beta-LiAl(110) slab, film thickness 4.5 Å | r2SCAN+D3(BJ) | electron work function 3.68 eV
nickeline (NiAs) (P6_3/mmc), (11-20) surface, film thickness 9.1 Å | revPBE+SOC (remark: doubtful: it includes the strain energy of another functional's geometry) | surface energy 0.74 J m-2
orthorhombic Ba6Sr6Pb4S3O (Fmm2) | SevenNet-0 (machine-learned potential) | frequency of the highest optical mode at Γ in the computed cell 296.1 1/cm
L12 FePd3 (Pm-3m), (111) surface, 9.0 Å film | r²SCAN (remark: doubtful: it includes the strain energy of another functional's geometry) | surface energy 1.60 J m-2
rhombohedral Mg2AsI (R3m) | PET-MAD-S 1.6+D3(BJ) (machine-learned potential) | V/N 30.9 A^3/atom
D022 NbAl3(100) slab, film thickness 3.8 Å | rVV10+SOC (remark: doubtful: it includes the strain energy of another functional's geometry) | surface energy 2.10 J m-2
hexagonal ZnAg3 (P6_3/mmc), neutral carbon interstitial, supercell size: 24 atoms | r²SCAN (remark: doubtful) | N(E) within ~0.4 eV of EF 0.264 states/eV per atom
InAlN2 (R3m), (11-20) surface, 6.6 Å film | r²SCAN | electron affinity χ 4.09 eV
tetragonal KFe2As2 (I4/mmm), neutral missing potassium atom, vs. pure elements, 25 atoms/cell | MACE-MPA-0 (machine-learned potential) | E_form 1.53 eV
orthorhombic TiNbGe4 (F222) | MACE-MPA-0 (machine-learned potential) | V/N 16.2 A^3/atom
Ga4As3P (P-43m) | PET-OMAD-S (machine-learned potential) | Voigt–Reuss–Hill shear modulus 38.82 GPa | Hill-averaged Young's modulus 97.61 GPa | frequency of the highest optical mode at Γ in the computed cell 332.3 1/cm | alloy formation enthalpy from the F-43m parent compounds GaAs and GaP 4.364 meV atom⁻¹ | Poisson's ratio from the Hill-averaged bulk and shear moduli 0.257 | empirical-model Hv 5.862 GPa
trigonal Ga3PAs2 (P3m1), germanium-on-phosphorus substitution (site 1 of 2), site fraction 1/6 | PBEsol+D3(BJ) (remark: doubtful) | total spin moment ms of the cell 0.159 μ_B | maximum spin magnetic moment on a single atom 0.009 μ_B